Crystal, Space group, System, Functional, Remark, Result
rhombohedral zirconium gallium carbide (Zr2GaC), #166, "(11-20) face, 8.2 Å film", DFT (r2SCAN), -, mean distance to the nearest neighbour 2.374 Å; distance between the film's outermost nuclei 6.558 Å; shortest distance between two atoms 2.172 Å
tetragonal gallium aluminum nitride (GaAl2N3), #119, "(100) face, 7.8 Å film", HISS, -, electron affinity 2.69 eV
Y2Pt, Pnma, "(001) surface, 4.4 Å film", DFT (r2SCAN), -, work function 2.56 eV
SrLaNiO4, I4mm, -, r2SCAN+rVV10, -, density of states within about 0.4 eV of the Fermi level 0.119 states/eV per atom; spin polarisation near the Fermi level 93.02 %; largest spin moment on one atom 1.012 μB
RbPdCuF5, Imma, -, DFT (r2SCAN), -, lattice constant a 6.195 Å; lattice constant b 7.293 Å; lattice constant c 10.93 Å
rhombohedral Pt-Pd-Ga compound PtPd3Ga4, #146, "gallium-site indium (InGa) (next to 6 Ga, 6 Pd and 1 Pt), 1 in 16", DFT (r2SCAN), -, density of states within about 0.4 eV of the Fermi level 0.254 states/eV per atom
cubic lithium cadmium germanide (Li2CdGe), #225, "(110) face, 4.5 Å film", DFT (r2SCAN), -, mean distance to the nearest neighbour 2.789 Å; distance between the film's outermost nuclei 3.015 Å; shortest distance between two atoms 2.785 Å
V2AgO6, P-1, "(100) surface, 10.4 Å film", PET-OMat-S (machine-learned potential), -, surface energy 0.36 J/m²
TiW2AgAl5, Fmm2, "(010) surface, 13.5 Å film", r2SCAN+rVV10, -, work function 4.52 eV
CaIrFeGe2, I-4m2, "Sc substituting for Ca, 1 in 5", DFT (r2SCAN), -, density of states within about 0.4 eV of the Fermi level 0.589 states/eV per atom; spin polarisation near the Fermi level -10.79 %; net spin moment of the cell 14.42 μB; largest spin moment on one atom 2.865 μB
Cr4N, Fdd2, "(010) surface, 4.6 Å film", DFT (PBEsol), doubtful, density of states within about 0.2 eV of the Fermi level 0.586 states/eV per atom; spin polarisation near the Fermi level 7.02 %
hexagonal lanthanum palladium gallium germanide (La3PdGa3Ge2), #189, "(10-10) face, 18.8 Å film", hybrid DFT (HSE06), -, density of states within about 0.2 eV of the Fermi level 0.367 states/eV per atom
(10-10)-oriented Mo2GaC MAX phase surface, -, 10.5 Å film, DFT (PBEsol), -, work function 4.12 eV
monoclinic Pt-Cu compound PtCu5, #12, -, BEEF-vdW, -, theoretical band gap 0.00 eV
rhombohedral Ta-Co-Al compound Ta2CoAl3, #166, "tantalum-site tungsten (WTa), 1 in 8", AM05, -, substitution energy 0.39 eV
(10-10)-oriented hexagonal Pt-Al compound Pt5Al surface, #189, 12.4 Å film, DFT (r2SCAN), -, mean distance to the nearest neighbour 2.618 Å; distance between the film's outermost nuclei 11.00 Å; shortest distance between two atoms 2.472 Å